Relaxed structures from a DFT study of Pd on Ga's site in GaAl7N8 (Cm)

They can include metastable forms and reference structures, such as a clean host or a free molecule. Learned potentials proposed many of the starting structures, and made any amorphous part.

A periodic cell (Al56Ga7N64Pd, charge -3), relaxed in r2SCAN with forces of up to 0.10 eV/Å left:
128
Lattice="-10.0192 -6.2314 0.0014 10.0192 -6.2314 -0.0014 -0.0004 -6.2314 10.7936" pbc="T T T"
Al 0.024 -9.408 0.004
N -1.9 -9.331 0.001
N -6.861 -6.232 0
Al -4.983 -6.231 0.004
N 3.186 -6.231 0.004
Al 5.229 -6.231 0.004
N -1.9 -3.133 0.001
Al 0.024 -3.054 0.004
N 7.539 -6.231 0.056
Al -2.513 -10.883 0.919
Al 2.479 -10.921 0.896
Al -7.539 -7.774 0.897
Al -2.477 -7.791 0.899
N 0.633 -7.81 0.906
Al 2.538 -7.787 0.887
Al 7.507 -7.811 0.917
N -4.366 -7.744 0.926
N -4.366 -4.718 0.926
Al -2.477 -4.672 0.899
N 0.633 -4.653 0.906
Al 2.538 -4.676 0.887
N 0.69 -10.739 1.02
N 5.583 -7.834 0.968
N 5.583 -4.628 0.968
N 0.692 -1.725 1.021
Al -5.028 -10.893 2.712
N -1.904 -10.896 2.716
Al 0.008 -10.915 2.668
N 3.142 -10.916 2.708
N -6.876 -7.779 2.709
Al -4.994 -7.784 2.697
N -1.882 -7.795 2.697
Al 0.029 -7.807 2.686
N 3.095 -7.789 2.714
Al 4.991 -7.801 2.711
N 8.115 -7.799 2.715
Al -4.994 -4.679 2.696
N -1.882 -4.668 2.697
Al 0.029 -4.656 2.686
N 3.095 -4.674 2.714
Al 0.008 -1.548 2.668
Al -2.491 -12.463 3.583
N 0.596 -12.463 3.61
Al 2.496 -12.463 3.58
N 0.616 -9.353 3.585
Al 2.503 -9.363 3.588
N 5.606 -9.354 3.606
Al -7.516 -9.331 3.59
N -4.413 -9.34 3.607
Al -2.506 -9.349 3.591
Al 7.513 -9.345 3.589
N -4.359 -6.231 3.557
Al -2.463 -6.231 3.589
N 0.584 -6.231 3.6
Al 2.482 -6.231 3.599
N 5.622 -6.231 3.561
N 0.616 -3.11 3.585
N -1.901 -12.463 5.394
Al 0.01 -12.463 5.39
N 3.054 -12.463 5.39
N -6.916 -9.351 5.398
N -1.963 -9.352 5.387
Al -5.012 -9.35 5.395
Ga -0.005 -9.345 5.4
N 3.104 -9.343 5.397
Al 5.007 -9.344 5.394
N 8.057 -9.342 5.386
Ga 10.014 -9.349 5.398
Ga -5.013 -6.231 5.385
N -1.904 -6.231 5.391
Al 0.011 -6.231 5.421
N 3.044 -6.231 5.405
Ga 4.999 -6.231 5.399
Al -2.487 -14.018 6.3
N 0.617 -13.98 6.319
Al 2.51 -14.025 6.303
Al -7.534 -10.903 6.328
N -4.378 -10.874 6.311
Al -2.487 -10.907 6.3
N 0.617 -10.945 6.318
Al 2.51 -10.9 6.302
N 5.618 -10.868 6.298
Al 7.514 -10.905 6.29
N -4.401 -7.826 6.299
Al -2.505 -7.79 6.291
N 0.599 -7.781 6.313
Al 2.485 -7.791 6.327
N 5.641 -7.82 6.309
N 0.599 -4.681 6.313
Al -4.973 -14.032 8.095
N -1.88 -14.014 8.093
Al 0.028 -14.021 8.103
N 3.123 -14.03 8.087
N -6.843 -10.878 8.087
Al -4.974 -10.894 8.095
N -1.88 -10.912 8.093
Al 0.028 -10.904 8.103
N 3.123 -10.896 8.087
Al 5.027 -10.907 8.089
N 8.102 -10.885 8.052
Al -4.992 -7.787 8.09
N -1.918 -7.809 8.054
N 3.177 -7.816 8.085
Al 10.014 -10.943 8.158
Al -0.006 -7.751 8.16
N 0.829 -6.231 8.662
N 0.659 -12.463 8.949
N 5.598 -12.463 8.925
Al -2.466 -15.59 8.994
N 0.611 -15.566 8.983
Al 2.507 -15.588 8.986
Al -7.437 -12.463 8.983
N -4.386 -12.463 8.988
Al -2.487 -12.463 8.988
Al 2.574 -12.463 9.01
Al 7.584 -12.463 9.016
N 0.611 -9.36 8.982
N -4.359 -9.345 8.953
Al -2.467 -9.336 8.994
Al 2.507 -9.337 8.986
N 5.66 -9.35 8.952
Pd 9.685 -12.467 10.481
Ga -5.013 -15.558 10.789
N 3.074 -15.589 10.775
N -1.938 -12.463 10.784
Ga 0.028 -12.463 10.789
Ga -5.013 -9.367 10.789
N 3.075 -9.337 10.774

A periodic cell (Al56Ga7N64Pd, charge -3), relaxed in r2SCAN with forces of up to 0.11 eV/Å left:
128
Lattice="-10.0192 -6.2314 0.0014 10.0192 -6.2314 -0.0014 -0.0004 -6.2314 10.7936" pbc="T T T"
Al 0.035 -9.38 0.014
N -1.887 -9.33 0.002
N -6.863 -6.232 0
Al -4.984 -6.229 0.003
N 3.189 -6.229 0.002
Al 5.235 -6.227 0
N -1.913 -3.159 -0.001
Ga -4.996 -3.122 0.007
Al 0.009 -3.049 0.002
Pd 9.671 -6.483 0.127
Al -2.508 -10.881 0.913
Al 2.485 -10.918 0.898
Al -7.468 -7.789 0.908
Al -2.476 -7.793 0.902
N 0.64 -7.799 0.909
Al 2.546 -7.781 0.888
Al 7.592 -7.762 0.885
N -4.365 -7.746 0.927
N -4.372 -4.72 0.931
Al -2.485 -4.679 0.907
N 0.633 -4.657 0.903
Al 2.537 -4.673 0.885
N 0.695 -10.727 1.002
N 5.623 -7.817 0.961
N 5.59 -4.63 0.974
N 0.795 -1.825 1.07
Al 0.002 -10.934 2.648
Al 10.007 -7.755 2.648
Al -5.028 -10.891 2.715
N -1.912 -10.897 2.718
N 3.142 -10.918 2.71
N -6.85 -7.777 2.725
Al -4.977 -7.785 2.707
N -1.881 -7.797 2.701
Al 0.031 -7.807 2.688
N 3.104 -7.789 2.711
Al 5.009 -7.799 2.701
N 8.094 -7.808 2.739
Al -4.996 -4.681 2.7
N -1.882 -4.673 2.703
N 3.094 -4.669 2.714
Al 0.03 -4.65 2.684
Al -2.497 -12.466 3.588
N 0.603 -12.461 3.616
Al 2.499 -12.466 3.583
Al -2.503 -9.352 3.596
N 0.613 -9.359 3.579
Al 2.504 -9.363 3.584
N 5.6 -9.357 3.608
Al 7.506 -9.352 3.595
Al -7.523 -9.326 3.587
N -4.407 -9.343 3.614
N -4.352 -6.229 3.566
Al -2.458 -6.232 3.595
N 0.587 -6.232 3.6
Al 2.486 -6.231 3.594
N 5.617 -6.229 3.566
N 0.609 -3.102 3.588
N -1.908 -12.462 5.401
Al 0.004 -12.462 5.39
N 3.055 -12.463 5.396
N -6.917 -9.351 5.399
Al -5.013 -9.35 5.396
N -1.963 -9.352 5.397
Ga -0.003 -9.347 5.397
N 3.1 -9.343 5.397
Al 5.005 -9.344 5.394
N 8.052 -9.348 5.399
Ga 10.01 -9.345 5.393
Ga -5.011 -6.231 5.39
N -1.901 -6.234 5.401
Al 0.013 -6.232 5.416
N 3.042 -6.232 5.403
Ga 4.995 -6.233 5.4
Al -2.495 -14.019 6.304
N 0.61 -13.981 6.32
Al 2.501 -14.026 6.3
Al -7.529 -10.902 6.322
N -4.39 -10.875 6.32
Al -2.496 -10.909 6.306
N 0.611 -10.945 6.319
Al 2.501 -10.9 6.3
N 5.622 -10.866 6.304
Al 7.52 -10.906 6.301
N -4.399 -7.829 6.304
Al -2.501 -7.792 6.301
N 0.599 -7.776 6.32
Al 2.486 -7.791 6.324
N 5.63 -7.821 6.317
N 0.605 -4.684 6.308
Al -4.991 -14.025 8.102
N -1.883 -14.017 8.096
Al 0.024 -14.02 8.104
N 3.105 -14.036 8.086
N -6.873 -10.893 8.096
Al -4.994 -10.903 8.104
N -1.884 -10.912 8.094
Al 0.024 -10.904 8.104
N 3.108 -10.89 8.084
Al 5.002 -10.896 8.081
N 8.124 -10.902 8.074
Al -5.018 -7.8 8.083
N -1.912 -7.795 8.078
N 3.149 -7.802 8.094
Al 0.015 -4.704 8.126
Al 0.001 -7.751 8.158
N 0.719 -6.22 8.78
N 0.656 -12.463 8.95
N 5.552 -12.464 8.901
N 5.662 -9.35 8.945
N -4.37 -9.347 8.95
Al -2.463 -15.592 8.999
N 0.601 -15.571 8.986
Al 2.501 -15.59 8.994
Al -7.513 -12.464 9.003
N -4.389 -12.464 8.991
Al -2.49 -12.464 8.992
Al 2.571 -12.462 9.01
Al 7.489 -12.459 8.956
N 0.607 -9.357 8.982
Al -2.474 -9.342 9.002
Al 2.501 -9.336 8.991
N 7.523 -12.406 10.749
Ga -4.996 -15.566 10.787
N 3.084 -15.584 10.777
N -1.94 -12.47 10.788
Ga 0.024 -12.457 10.79
N 3.103 -9.348 10.765

A periodic cell (Al56Ga7N64Pd, charge -2, atomic moments summing to 0.9 μB), relaxed in r2SCAN:
128
Lattice="-10.0192 -6.2314 0.0014 10.0192 -6.2314 -0.0014 -0.0004 -6.2314 10.7936" pbc="T T T"
Al 0.02 -9.376 0.011
N -1.901 -9.345 0.003
Al -5.009 -6.235 0.003
N 3.13 -6.232 0.006
Al 5.064 -6.236 0.002
N 7.821 -6.243 0.011
N -1.916 -3.134 0.007
Al 0.001 -3.074 0.001
Al -2.492 -10.909 0.909
Al 2.472 -10.906 0.905
Al -7.527 -7.791 0.918
N -4.387 -7.755 0.925
Al -2.493 -7.799 0.903
N 0.614 -7.801 0.911
Al 2.507 -7.792 0.897
N 5.6 -7.785 0.944
Al 7.514 -7.799 0.91
N -4.391 -4.715 0.925
Al -2.498 -4.678 0.905
N 0.61 -4.653 0.909
Al 2.502 -4.674 0.896
N 5.61 -4.688 0.938
N 0.673 -10.724 1.015
N 0.68 -1.777 1.079
Al -0.009 -14.022 2.721
N -1.907 -10.904 2.713
Al 0.006 -10.911 2.675
N 3.127 -10.916 2.711
N -6.885 -7.781 2.717
Al -4.999 -7.787 2.702
N -1.894 -7.796 2.701
Al 0.013 -7.804 2.692
N 3.096 -7.788 2.706
Al 4.995 -7.796 2.705
N 8.104 -7.799 2.718
Al -5.008 -4.68 2.7
N -1.897 -4.67 2.703
Al 0.011 -4.66 2.691
N 3.098 -4.676 2.704
Al 5 -4.671 2.701
Al -2.5 -12.463 3.592
N 0.59 -12.461 3.619
Al 2.491 -12.463 3.591
Al -2.513 -9.353 3.589
N 0.611 -9.35 3.583
Al 2.501 -9.358 3.59
N 5.595 -9.353 3.603
Al -7.513 -9.339 3.595
N -4.419 -9.348 3.602
Al 7.498 -9.349 3.594
N -4.372 -6.232 3.563
Al -2.477 -6.233 3.596
N 0.579 -6.232 3.595
Al 2.479 -6.232 3.594
N 5.617 -6.233 3.563
N 0.615 -3.12 3.592
Ga -0.015 -15.565 5.395
N -1.91 -12.463 5.399
Al 0 -12.457 5.402
N 3.05 -12.462 5.398
N -1.97 -9.352 5.391
N -6.914 -9.346 5.397
Al -5.011 -9.348 5.397
Ga -0.011 -9.35 5.397
N 3.1 -9.346 5.396
Al 5.003 -9.346 5.398
N 8.047 -9.343 5.396
Ga -5.017 -6.231 5.392
N -1.903 -6.231 5.399
Al 0.011 -6.232 5.412
N 3.037 -6.231 5.4
Ga 4.99 -6.231 5.399
Al -2.503 -14.016 6.305
N 0.612 -13.977 6.324
Al 2.505 -14.025 6.303
Al -7.529 -10.896 6.312
N -4.39 -10.874 6.315
Al -2.499 -10.908 6.303
N 0.612 -10.941 6.324
Al 2.504 -10.898 6.304
N 5.618 -10.871 6.313
Al 7.513 -10.908 6.302
N -4.4 -7.823 6.312
Al -2.504 -7.789 6.298
N 0.596 -7.782 6.307
Al 2.483 -7.794 6.315
N 5.625 -7.82 6.316
N 0.602 -4.669 6.283
Al 0.004 -17.12 8.082
Al -4.997 -14.028 8.1
N -1.898 -14.018 8.098
Al 0.007 -14.013 8.103
N 3.111 -14.02 8.092
N -6.868 -10.877 8.086
Al -4.991 -10.894 8.097
N -1.898 -10.909 8.098
Al 0.008 -10.905 8.102
N 3.112 -10.901 8.094
Al 5.01 -10.903 8.094
N 8.115 -10.908 8.084
Al -5.008 -7.792 8.094
N -1.913 -7.791 8.077
Al -0.001 -7.766 8.137
N 3.142 -7.807 8.089
N 0.752 -6.19 8.639
Al -2.476 -15.59 9
N 0.6 -15.561 8.984
Al 2.501 -15.58 8.988
Al -7.478 -12.452 8.968
N -4.408 -12.462 8.991
Al -2.506 -12.463 8.993
N 0.635 -12.46 8.951
Al 2.536 -12.462 9.003
N 5.582 -12.463 8.965
Al 7.515 -12.47 9.001
N 0.607 -9.364 8.983
N 5.648 -9.351 8.954
N -4.37 -9.343 8.954
Al -2.478 -9.337 9
Al 2.501 -9.342 8.991
Pd -0.055 -6.426 10.601
N 3.068 -15.578 10.779
N -6.906 -12.466 10.792
N -1.956 -12.469 10.789
Ga 0.004 -12.46 10.79
Ga -5.013 -9.355 10.792
N 3.068 -9.349 10.785
Ga 5.009 -9.347 10.792

A periodic cell (Al56Ga7N64Pd, charge -2, atomic moments summing to 0.9 μB), relaxed in r2SCAN:
128
Lattice="-10.0192 -6.2314 0.0014 10.0192 -6.2314 -0.0014 -0.0004 -6.2314 10.7936" pbc="T T T"
Al 0.01 -9.38 0.008
N -1.909 -9.336 0.006
N -6.909 -6.231 0.001
Al -5.01 -6.23 0.003
N 3.131 -6.232 0.007
Al 5.064 -6.231 0.001
N 7.813 -6.229 -0.001
N -1.906 -3.124 0.005
Al 0.014 -3.088 0.01
Al -2.501 -10.902 0.907
Al 2.491 -10.9 0.916
Al -7.532 -7.795 0.915
N -4.389 -7.751 0.925
Al -2.496 -7.79 0.905
N 0.612 -7.803 0.911
Al 2.504 -7.79 0.898
N 5.606 -7.778 0.941
Al 7.521 -7.79 0.905
N -4.388 -4.71 0.925
Al -2.495 -4.67 0.905
N 0.614 -4.662 0.912
Al 2.506 -4.673 0.897
N 5.604 -4.683 0.942
N 0.69 -1.776 1.048
N 0.691 -10.679 1.063
Al -5.022 -10.9 2.705
N -1.91 -10.899 2.714
Al 0 -10.906 2.703
N 3.136 -10.914 2.717
Al -10.016 -7.787 2.695
N -6.885 -7.779 2.717
Al -5.001 -7.785 2.703
N -1.894 -7.795 2.703
Al 0.014 -7.803 2.692
N 3.098 -7.787 2.706
Al 4.999 -7.793 2.704
N 8.111 -7.793 2.712
Al -4.999 -4.677 2.704
N -1.894 -4.668 2.702
Al 0.014 -4.659 2.693
N 3.098 -4.675 2.706
Al -2.498 -12.463 3.591
N 0.593 -12.463 3.621
Al 2.494 -12.463 3.592
Al 2.504 -9.356 3.593
Al -7.516 -9.337 3.594
N -4.421 -9.345 3.605
Al -2.516 -9.349 3.593
N 0.614 -9.344 3.593
N 5.6 -9.348 3.603
Al 7.505 -9.343 3.591
N -4.37 -6.231 3.565
Al -2.475 -6.231 3.597
N 0.58 -6.231 3.598
Al 2.479 -6.231 3.595
N 5.618 -6.231 3.563
N 0.613 -3.116 3.592
N -1.91 -12.462 5.399
Al 0 -12.464 5.404
N 3.049 -12.463 5.4
Ga 5.002 -12.462 5.392
N -1.971 -9.351 5.396
Ga -0.013 -9.355 5.4
N -6.917 -9.349 5.398
Al -5.014 -9.348 5.399
N 3.103 -9.346 5.397
Al 5.006 -9.345 5.398
N 8.049 -9.343 5.394
Ga 10.007 -9.341 5.399
N -1.903 -6.232 5.399
Al 0.011 -6.231 5.413
N 3.037 -6.232 5.4
Ga 4.99 -6.231 5.399
Al -2.501 -14.016 6.305
N 0.612 -13.982 6.327
Al 2.504 -14.028 6.304
Al -7.533 -10.899 6.316
N -4.394 -10.874 6.319
Al -2.503 -10.909 6.305
N 0.611 -10.945 6.327
Al 2.504 -10.899 6.304
N 5.618 -10.871 6.312
Al 7.514 -10.906 6.299
N -4.401 -7.823 6.314
Al -2.506 -7.787 6.301
N 0.6 -7.786 6.298
Al 2.488 -7.796 6.314
N 5.626 -7.819 6.316
N 0.599 -4.678 6.303
Al 0 -17.148 8.118
Al -4.996 -14.029 8.1
N -1.898 -14.018 8.099
Al 0.008 -14.019 8.105
N 3.109 -14.025 8.093
N -6.878 -10.886 8.092
Al -4.998 -10.897 8.101
N -1.898 -10.908 8.099
Al 0.007 -10.909 8.105
N 3.109 -10.903 8.093
Al 5.007 -10.902 8.093
N 8.109 -10.906 8.08
Al -5.012 -7.792 8.095
N -1.909 -7.789 8.083
Al 0.001 -7.787 8.107
N 3.144 -7.811 8.089
N 0.732 -6.24 8.666
Al -2.477 -15.59 9
N 0.601 -15.565 8.987
Al 2.5 -15.583 8.992
Al -7.491 -12.466 8.973
N -4.408 -12.463 8.992
Al -2.506 -12.463 8.993
N 0.636 -12.464 8.952
Al 2.537 -12.464 9.005
N 5.578 -12.463 8.963
Al 7.508 -12.462 8.993
N 0.6 -9.362 8.987
N 5.648 -9.351 8.953
N -4.372 -9.344 8.954
Al -2.478 -9.336 9
Al 2.5 -9.344 8.991
Pd 9.954 -12.423 10.68
Ga -5.01 -15.575 10.792
N 3.072 -15.576 10.783
N -1.956 -12.462 10.79
Ga 0.005 -12.464 10.79
N 3.072 -9.351 10.781
Ga -5.01 -9.349 10.793

A periodic cell (Al28Ga3N32Pd, charge +3), relaxed in HSE06:
64
Lattice="-5.0094 -6.2314 -5.3961 5.0094 -6.2314 5.3961 -5.0098 -6.2314 5.3975" pbc="T T T"
Al -5.035 -7.782 -2.609
Al -7.511 -9.353 -1.795
N -4.376 -9.341 -1.843
Al -2.487 -9.338 -1.806
N -4.406 -6.23 -1.794
Al -2.494 -6.231 -1.797
Al -2.486 -3.124 -1.806
Pd -9.933 -12.462 0.012
N -6.914 -12.462 0.008
N -1.869 -12.462 0.006
N -6.948 -9.347 0.003
Ga -4.992 -9.342 -0.004
N -1.903 -9.336 0
Al -5.004 -6.231 0.017
N -1.941 -6.231 -0.001
N -1.903 -3.125 0.001
Al -7.404 -10.895 0.913
N -4.371 -10.939 0.91
N 0.621 -10.867 0.913
Al -2.497 -10.834 0.945
N -4.387 -7.751 0.935
Al -2.493 -7.773 0.91
N 0.625 -7.827 0.929
Al -2.493 -4.688 0.91
N 0.625 -4.634 0.929
N 0.621 -1.595 0.913
N -6.895 -14.015 2.7
Al -4.986 -14 2.701
N -1.894 -14.025 2.711
N -6.895 -10.909 2.7
Al -4.986 -10.924 2.701
N -1.894 -10.899 2.711
Al -5.036 -7.867 2.67
N -1.891 -7.79 2.706
Al 0.016 -7.798 2.704
N -1.891 -4.671 2.706
Al 0.016 -4.664 2.704
Al -0.026 -10.91 2.787
Al 2.502 -6.23 3.521
N -4.407 -15.569 3.594
N -4.379 -12.462 3.568
Al -2.493 -12.462 3.61
N -4.407 -9.356 3.594
N 0.634 -9.351 3.554
Al -2.501 -9.34 3.601
N -4.379 -6.231 3.583
Al -2.381 -6.23 3.592
N 0.616 -6.231 3.601
Al -5.04 -15.499 5.345
Al -5.04 -9.425 5.345
Ga -5.013 -12.462 5.392
N -1.895 -12.462 5.403
Ga 0.017 -9.351 5.391
N -1.939 -9.346 5.399
Al 0.031 -6.231 5.394
Al -2.489 -14.015 6.294
Al -2.49 -10.909 6.294
N 0.623 -10.942 6.331
Al 2.512 -7.858 6.342
Al -2.394 -7.797 6.309
N 0.638 -7.754 6.307
N -1.894 -14.023 8.099
N -1.894 -10.901 8.099
Al -0.027 -10.826 8.066

A periodic cell (Al28Ga3N32Pd, charge +2, net moment 1 μB), relaxed in HSE06:
64
Lattice="-5.0094 -6.2314 -5.3961 5.0094 -6.2314 5.3961 -5.0098 -6.2314 5.3975" pbc="T T T"
Al -5.04 -7.78 -2.618
Al -7.522 -9.356 -1.799
N -4.383 -9.344 -1.841
Al -2.492 -9.34 -1.806
N -4.414 -6.23 -1.787
Al -2.505 -6.23 -1.797
Al -2.492 -3.119 -1.806
N -1.881 -12.461 0.001
N -6.964 -9.354 0.001
Ga -5.006 -9.354 -0.01
N -1.906 -9.346 -0.001
Al -5.006 -6.23 0.013
N -1.952 -6.23 0
Ga -0.01 -6.23 -0.004
N -1.907 -3.113 -0.001
Al -7.451 -10.897 0.92
N -4.383 -10.944 0.913
Al -2.496 -10.859 0.937
N -4.394 -7.768 0.905
Al -2.501 -7.784 0.901
N 0.617 -7.827 0.92
Al -2.501 -4.675 0.901
N 0.617 -4.632 0.92
N 0.605 -10.862 0.969
N 0.605 -1.598 0.969
N -6.9 -14.013 2.702
Al -4.994 -14.005 2.704
N -1.908 -14.024 2.716
N -6.9 -10.909 2.702
Al -4.994 -10.917 2.704
N -1.908 -10.899 2.716
Al -5.035 -7.842 2.651
N -1.89 -7.794 2.695
Al 0.012 -7.796 2.698
N -1.89 -4.665 2.695
Al 0.012 -4.664 2.698
Al -0.031 -10.911 2.778
N -4.375 -6.23 3.436
Al 2.508 -6.23 3.536
N -4.418 -15.58 3.592
N -4.388 -12.461 3.568
Al -2.501 -12.461 3.611
N -4.418 -9.342 3.592
Al -2.513 -9.335 3.597
N 0.626 -9.347 3.555
Al -2.434 -6.23 3.556
N 0.61 -6.23 3.6
Al -5.037 -15.532 5.362
N -1.902 -12.461 5.403
Al -5.037 -9.39 5.362
N -1.955 -9.337 5.398
Ga 0.003 -9.337 5.386
Pd -4.907 -6.23 5.367
N -1.947 -6.23 5.388
Al 0.006 -6.23 5.39
Al -2.499 -14.017 6.291
Al -2.499 -10.906 6.291
N 0.615 -10.923 6.302
Al -2.442 -7.794 6.317
Al 2.513 -7.831 6.333
N 0.627 -7.747 6.309
Al -0.025 -10.849 8.047
N -1.904 -14.024 8.091
N -1.904 -10.898 8.091

A periodic cell (Al28Ga3N32Pd, charge +1, net moment 2 μB), relaxed in HSE06:
64
Lattice="-5.0094 -6.2314 -5.3961 5.0094 -6.2314 5.3961 -5.0098 -6.2314 5.3975" pbc="T T T"
Al -5.023 -7.797 -2.649
N -4.382 -9.355 -1.83
Al -2.49 -9.342 -1.804
N -4.414 -6.23 -1.803
Al -2.507 -6.23 -1.805
Al -2.49 -3.118 -1.804
N -6.971 -12.461 0.001
N -1.911 -12.461 0.001
Ga -5.005 -9.353 -0.006
N -6.957 -9.346 -0.002
N -1.906 -9.339 -0.003
Al -5 -6.23 0.004
N -1.956 -6.23 -0.005
Ga -0.008 -6.23 -0.007
N -1.905 -3.121 -0.003
Al -7.488 -10.882 0.919
N -4.382 -10.944 0.914
Al -2.489 -10.865 0.926
N -4.394 -7.767 0.907
Al -2.502 -7.784 0.902
N 0.617 -7.804 0.917
Al -2.502 -4.675 0.901
N 0.617 -4.655 0.917
N 0.617 -10.763 0.979
N 0.617 -1.697 0.979
N -6.899 -14.014 2.7
Al -4.995 -14.008 2.7
N -1.903 -14.025 2.711
N -6.899 -10.908 2.7
Al -4.995 -10.914 2.7
N -1.902 -10.897 2.711
Al -0.014 -10.894 2.747
Al -5.023 -7.824 2.669
N -1.89 -7.792 2.697
Al 0.013 -7.791 2.696
N -1.89 -4.667 2.697
Al 0.013 -4.668 2.696
N -4.377 -6.23 3.432
N -4.415 -15.573 3.59
Al -2.511 -15.584 3.595
N -4.384 -12.461 3.561
Al -2.492 -12.461 3.603
N -4.415 -9.349 3.59
Al -2.511 -9.338 3.595
N 0.628 -9.336 3.566
Al -2.462 -6.23 3.564
N 0.605 -6.23 3.605
Al 2.508 -6.23 3.551
Al -5.023 -15.53 5.376
N -1.896 -12.461 5.398
Al -5.022 -9.392 5.376
N -1.947 -9.345 5.394
Ga 0.005 -9.338 5.39
Pd -4.934 -6.23 5.396
Al -0.006 -6.23 5.395
Al -2.5 -14.013 6.291
Al -2.5 -10.909 6.291
N 0.615 -10.924 6.303
Al -2.479 -7.809 6.315
Al 2.52 -7.825 6.322
N 0.627 -7.747 6.31
N -1.903 -14.022 8.091
N -1.903 -10.9 8.091
Al -0.014 -10.867 8.065

A periodic cell (Al28Ga3N32Pd, net moment 3 μB), relaxed in HSE06:
64
Lattice="-5.0094 -6.2314 -5.3961 5.0094 -6.2314 5.3961 -5.0098 -6.2314 5.3975" pbc="T T T"
Al -5.008 -7.797 -2.674
N -4.378 -9.356 -1.828
Al -2.485 -9.347 -1.801
N -4.414 -6.23 -1.801
Al -2.508 -6.23 -1.804
Al -2.484 -3.113 -1.801
N -6.909 -12.461 0.002
Al -4.985 -12.461 0.001
N -6.954 -9.34 -0.007
Ga -5.011 -9.347 -0.006
N -1.901 -9.346 0.002
Al -4.998 -6.23 0.003
N -1.954 -6.23 -0.002
N -1.901 -3.114 0.002
Al -7.48 -10.897 0.911
N -4.409 -10.924 0.928
Al -2.516 -10.886 0.913
N -4.392 -7.764 0.905
Al -2.5 -7.79 0.903
N 0.618 -7.806 0.912
Al -2.499 -4.67 0.903
N 0.618 -4.654 0.913
N 0.662 -10.766 0.981
N 0.662 -1.693 0.981
N -6.897 -14.015 2.711
Al -5.002 -14.015 2.707
N -1.897 -14.024 2.702
N -6.897 -10.908 2.711
Al -5.002 -10.907 2.707
N -1.897 -10.898 2.702
Al 0.001 -10.894 2.722
Al -5.008 -7.801 2.681
N -1.886 -7.8 2.694
Al 0.009 -7.794 2.692
N -1.886 -4.66 2.694
Al 0.009 -4.666 2.692
N -4.333 -6.23 3.432
N -4.413 -15.577 3.594
Al -2.508 -15.58 3.592
N -4.378 -12.461 3.56
Al -2.483 -12.461 3.595
N -4.413 -9.345 3.594
Al -2.508 -9.342 3.592
N 0.631 -9.335 3.568
Al -2.454 -6.23 3.581
N 0.579 -6.23 3.581
Al 2.482 -6.23 3.571
Al -5.008 -15.558 5.39
Ga -5.014 -12.461 5.391
N -1.895 -12.461 5.396
Al -5.008 -9.365 5.39
N -1.945 -9.351 5.389
Ga -0.001 -9.344 5.39
Pd -5.009 -6.23 5.389
N 2.917 -6.23 5.392
Al -2.498 -14.015 6.294
Al -2.498 -10.907 6.294
N 0.617 -10.926 6.302
Al -2.471 -7.794 6.307
N 0.601 -7.767 6.325
Al 2.494 -7.805 6.309
N -1.898 -14.016 8.092
N -1.898 -10.906 8.092
Al 0.001 -10.89 8.077

A periodic cell (Al28Ga3N32Pd, charge -1, net moment 2 μB), relaxed in HSE06:
64
Lattice="-5.0094 -6.2314 -5.3961 5.0094 -6.2314 5.3961 -5.0098 -6.2314 5.3975" pbc="T T T"
Al -5.007 -7.791 -2.676
N -4.378 -9.36 -1.821
Al -2.485 -9.349 -1.797
N -4.413 -6.23 -1.785
Al -2.512 -6.23 -1.797
Al -2.485 -3.112 -1.797
Al -4.981 -12.461 0.001
Ga -5.016 -9.363 -0.009
N -1.898 -9.35 0.005
N -6.96 -9.347 -0.006
Al -4.994 -6.23 0.012
N -1.959 -6.23 0.006
Ga -0.008 -6.229 -0.003
N -1.898 -3.109 0.005
Al -7.506 -10.902 0.92
N -4.408 -10.928 0.937
Al -2.502 -10.905 0.913
N -4.397 -7.788 0.882
Al -2.506 -7.798 0.906
N 0.617 -7.804 0.906
Al -2.506 -4.662 0.906
N 0.617 -4.654 0.906
N 0.664 -10.748 1.03
N 0.663 -1.706 1.024
N -6.893 -14.012 2.72
Al -5.001 -14.019 2.713
N -1.902 -14.024 2.714
N -6.892 -10.911 2.72
Al -5 -10.905 2.712
N -1.902 -10.898 2.714
Al 0.002 -10.898 2.722
Al -5.003 -7.789 2.668
N -1.875 -7.808 2.69
Al 0.015 -7.797 2.688
N -1.875 -4.652 2.69
Al 0.015 -4.664 2.688
N -4.305 -6.232 3.296
N -4.414 -15.582 3.596
Al -2.51 -15.584 3.593
N -4.378 -12.462 3.566
Al -2.482 -12.461 3.6
N -4.414 -9.341 3.595
Al -2.511 -9.339 3.594
N 0.631 -9.33 3.578
Al -2.478 -6.23 3.56
N 0.58 -6.23 3.575
Al 2.495 -6.23 3.585
Pd -4.985 -6.225 5.344
Al -5 -15.585 5.406
N -1.895 -12.461 5.402
Al -5 -9.335 5.404
N -1.951 -9.344 5.391
Ga -0.007 -9.328 5.389
N -1.904 -6.23 5.392
N 2.899 -6.23 5.393
Al -2.502 -14.02 6.294
Al -2.502 -10.903 6.294
N 0.613 -10.904 6.279
Al -2.497 -7.788 6.315
N 0.601 -7.763 6.334
Al 2.507 -7.786 6.309
N -1.902 -14.021 8.086
N -1.901 -10.903 8.086
Al 0.008 -10.904 8.065
